OH-terminated amorphous Al2O3 (7.2 OH nm⁻²), surface Al atom (bonded to 4 O, and to F of the adsorbate; 2.4 Å below the adsorbate-free surface's top heavy atom) beside intact adsorbed MoF6, 0.90 nm⁻² coverage | HSE06 ΔSCF on r2SCAN+rVV10 geometries (remark: its lab check passed, but had no case like this; one small patch, and a learned potential made the glass; the surface is metastable, as it has a lower form; includes a rearrangement of the slab; at best metastable, as a reacted form is lower; a bond of the surface opens) | core-level Al 2p3/2 binding-energy shift (relative to the substrate's own line): 1.04 eV